Simulation summary

PBEsol gives Al lattice sites left vacant at random in RuAl (space group Pm-3m) (defect site fraction 2.8/100 overall, 6% on Al sites, spin-polarized with FM initial guess) (remark: relaxed without spin) a mean size of an atom's magnetic moment of 0.00 μB and a largest size of an atom's magnetic moment of 0.01 μB.